ωB97M-V//ωB97X-D3(BJ) run on gaseous Sn(hmds)2, name: bis(bis(trimethylsilyl)amido)tin finished: energy of the optimised cation relative to the vertically ionised molecule = -0.50 eV, ΔE for anion relaxation from the neutral equilibrium structure = -0.49 eV
r²SCAN+rVV10 run on amorphous SiO2 (OH/Si = 1/6, modeled as Si36O75H6), one HF molecule, static, min.-energy site, 1 cell, d(center–nearest atom) = 2.38 Å in pristine glass, min. contact d(H···O) = 1.56 Å (remark: the glass is a bond-switching model) finished: highest harmonic frequency from the guest-only partial Hessian = 3090 cm^-1, rigid-host harmonic frequency ω of guest mode 2 (in descending order of frequency) = 990 cm^-1, 3rd highest harmonic vibrational wavenumber of the guest in the rigid glass = 800 cm^-1, guest harm. vib. freq. (4th highest, glass fixed) = 240 cm^-1, guest harm. vib. freq. (5th highest, glass fixed) = 170 cm^-1, guest harm. vib. freq. (6th highest, glass fixed) = 80 cm^-1
r²SCAN ΔSCF on r²SCAN+rVV10 geometries run on bare Ir(111) slab, surface Ir atom (bonded to 9 Ir, and to Ti of the adsorbate; 0.1 Å above the adsorbate-free surface's top heavy atom) beside intact adsorbed TiCl4, adsorbed at a surface density of 0.98 × 10¹⁴ per cm² (remark: its lab check passed, but had no case like this) finished: Fermi-referenced Ir 4f7/2 XPS binding energy calibrated to a single measured peak = 60.48 eV, Ir 4f7/2 binding energy shift relative to the substrate peak = -0.33 eV, initial-state contribution to the Ir 4f7/2 core-level shift relative to the substrate peak = -0.54 eV, final-state relaxation term in BE(Ir 4f7/2) − BE(substrate Ir 4f7/2) = 0.21 eV
PBEsol ΔSCF on r²SCAN+rVV10 geometries run on bare W(110) slab, O atom (in C2H5O; bonded to C, and to W of the surface) of reacted Si(OEt)4 (split into C6H15O3Si (on W) and C2H5O (on W)), adsorbed at a surface density of 0.88 × 10¹⁴ per cm² (remark: its lab check passed, but had no case like this; other products may be lower) finished: Fermi-referenced O 1s XPS binding energy calibrated to a single measured peak = 531.25 eV
r²SCAN+rVV10//rev-vdW-DF2 run on SiH3F(ads) → SiH3(ads) + F(ads) on Ni-terminated δ-Ni2Si(100) (axes b < a < c) (remark: the same calculation in rev-vdW-DF2 missed its lab check; it probably has a faster way to split; only an estimate, as no saddle converged) finished: activation energy from the adsorbed reactant = 0.88 eV, TS energy vs. gas-phase reactant = -1.25 eV
optB88-vdW//rev-vdW-DF2 run on dissociation of adsorbed Si2Cl6 into SiCl2SiCl3* and Cl* on Si-terminated C54 TiSi2(111) (remark: not checked against measurements) finished: reaction energy for separately adsorbed reactants and products = -0.84 eV
rev-vdW-DF2 run on surface-bound SiH on the (0001) facet of ruthenium, cell cross-section 1.02 nm^2 (remark: lies above a mixture of thinner and denser layers in rev-vdW-DF2) finished: E_form per adsorbate (mean, 3.9 nm⁻², reference states SiH4(g), H2(g)) = -1.76 eV
LAK ΔSCF on r²SCAN geometries run on a-InGaZnO4 (low density, 5.24 g/cc), O atom (neighbours Ga at 1.80 Å (which has 4 O), Zn at 1.95 Å (4 O), Ga at 1.95 Å (5 O)), quenched structure 2, no defects (remark: not checked against measurements; a learned potential made the glass) finished: O 1s core-level shift (CLS) from the mean O binding energy in the pristine film = 0.23 eV